Calculated properties

According to GGA-PBEsol, Ti5CuP3 [Amm2] has a crystallographic density Dx of 5.31 g cm⁻³ and a DOS at EF of 0.47 per eV per atom.